First-principles data

## cubic perovskite BaZrO₃, point defect Baᵢ⁰, 40-atom supercell, elemental reference states
PBEsol results
remark: doubtful
energy of formation: 8.6 eV